Simulation summary

rhombohedral Ni3S2 (10-11)/tetragonal BaO2 (110) / r2SCAN+rVV10 (remark: this method failed a lab check: work of separation) / work of separation 0.636 J/m²
hexagonal NbN (10-10)/orthorhombic perovskite NdGaO3 (001) / r2SCAN+rVV10 (remark: this method failed a lab check: work of separation) / work of separation 1.14 J/m²
face-centered cubic Pb (100)/cubic ZnS (110), lattice match 2 / r2SCAN+rVV10 (remark: this method failed a lab check: work of separation) / work of separation 0.363 J/m²
face-centered cubic Au (111)/hexagonal TlInS2 (0001) / r2SCAN+rVV10 (remark: this method failed a lab check: work of separation) / work of separation 0.641 J/m²
polar orthorhombic ZrO2 (100)/orthorhombic Si2N2O (110) / r2SCAN+rVV10 / work of separation 2.73 J/m² / shortest distance across 1.66 Å / interface dipole -0.632 eV
cubic NbC (100)/bct In (110), lattice match 4 / r2SCAN+rVV10 / work of separation 1.09 J/m² / shortest distance across 2.42 Å / contact potential -0.354 eV
Ta (110) bonded to TiAl-terminated Ti3AlN (001) / r2SCAN+rVV10 / work of separation 3.58 J/m² / work of adhesion (at most twice the metal's surface energy) 3.58 J/m² / contact angle 75.4 degrees / spacing 2.35 Å
tetragonal BaSe3 (100)/rhombohedral Al2O3 (0001) / r2SCAN+rVV10 / work of separation 0.874 J/m² / shortest distance across 2.44 Å / interface dipole 1.36 eV
3C-Ag (111)/trigonal CaO2H2 (0001) / r2SCAN+rVV10 (remark: this method failed a lab check: work of separation) / work of separation 0.402 J/m²
rhombohedral Ba2NF (10-14)/B2 TlCl (110) / r2SCAN+rVV10 / work of separation 0.729 J/m² / shortest distance across 2.31 Å / interface dipole -1.64 eV
Fm-3m Al(100) on Fm-3m PbTe(100) / r2SCAN+rVV10 (remark: this method failed a lab check: work of separation) / work of separation 0.679 J/m²
hexagonal La (0001)/ReO3-type ScF3 (110) / r2SCAN+rVV10 (remark: this method failed a lab check: work of separation) / work of separation 1.09 J/m²
Pt(001) on Si-ended La2SiO5(010) (X1 oxyorthosilicate structure) / r2SCAN+rVV10 (remark: this method failed a lab check: a work of adhesion's change between two substrates) / work of separation 1.07 J/m² / work of adhesion (at most twice the metal's surface energy) 1.07 J/m² / contact angle 125 degrees
Cu (001) bonded to Y2O3 (110) / r2SCAN+rVV10 (remark: this method failed a lab check: a work of adhesion's change between two substrates) / work of separation 1.23 J/m² / work of adhesion (at most twice the metal's surface energy) 1.23 J/m² / contact angle 113 degrees
rhombohedral RbLuO2 (10-14)/rhombohedral BaGeF6 (10-10) / r2SCAN+rVV10 / work of separation 0.579 J/m² / shortest distance across 2.34 Å / interface dipole -0.649 eV
P63/mmc NbSe2(0001) on Cc Cu2SnS3(010) / r2SCAN+rVV10 (remark: this method failed a lab check: work of separation) / work of separation 0.409 J/m²
hexagonal Hf (10-10)/NaCl-type GdSb (100) / r2SCAN+rVV10 / work of separation 2.19 J/m² / shortest distance across 2.83 Å / contact potential -0.102 eV
L12 ScRh3 (100)/tetragonal Pt2Si (112), lattice match 3 / r2SCAN+rVV10 / work of separation 3.94 J/m² / shortest distance across 2.28 Å / contact potential -0.846 eV
cubic Li2Te (111)/trigonal BaMg2As2 (0001) / r2SCAN+rVV10 / work of separation 1.04 J/m² / shortest distance across 2.59 Å / interface dipole -0.875 eV
Fm-3m PaN(100) on P4/nmm CuMnAs(001) / r2SCAN+rVV10 / work of separation 2.32 J/m² / shortest distance across 2.88 Å / contact potential -1.75 eV
Sc (0001) bonded to C-terminated Ti3AlC (111) / r2SCAN+rVV10 / work of separation 4.11 J/m² / work of adhesion (at most twice the metal's surface energy) 3.00 J/m² / contact angle 0 degrees / spacing 1.27 Å
cubic YB12 (100)/HfO2 (010) [Pbca] / r2SCAN+rVV10 (remark: this method failed a lab check: work of separation) / work of separation 2.76 J/m²
rhombohedral NaErS2 (0001)/trigonal Ag2BaS2 (0001) / r2SCAN+rVV10 / work of separation 0.994 J/m² / shortest distance across 2.45 Å / interface dipole -3.38 eV
cubic CdSe (100)/tetragonal Cu2CdSiTe4 (001) / r2SCAN+rVV10 / work of separation 0.861 J/m² / shortest distance across 2.40 Å / interface dipole 0.547 eV
cubic CoSi (110)/monoclinic CuAl (11-2) / r2SCAN+rVV10 / work of separation 3.08 J/m² / shortest distance across 2.31 Å / contact potential 0.690 eV
tetragonal MoSi2 (110)/cubic HfW2 (100), lattice match 2 / r2SCAN+rVV10 / work of separation 4.32 J/m² / shortest distance across 2.54 Å / contact potential 0.234 eV
tetragonal CoGa3 (111)/rhombohedral Ca2PI (0001) / r2SCAN+rVV10 (remark: this method failed a lab check: work of separation) / work of separation 0.494 J/m²
body-centered cubic Na (100)/tetragonal CoSn2 (101) / r2SCAN+rVV10 / work of separation 0.998 J/m² / shortest distance across 2.70 Å / contact potential -1.76 eV
face-centered cubic Al (111)/hexagonal GaS (0001) / r2SCAN+rVV10 (remark: this method failed a lab check: work of separation) / work of separation 0.319 J/m²
cubic CsH (100)/tetragonal SnO2 (100) / r2SCAN+rVV10 / work of separation 0.414 J/m² / shortest distance across 3.17 Å / interface dipole -2.48 eV
I41/a SrZnF4(112) on Fd-3m Ge(111), fit 2 / r2SCAN+rVV10 / work of separation 0.948 J/m² / shortest distance across 1.84 Å / interface dipole 0.103 eV
tetragonal CaO2 (001)/tetragonal RbN3 (101), lattice match 2 / r2SCAN+rVV10 / work of separation 0.345 J/m² / shortest distance across 2.55 Å / interface dipole 1.06 eV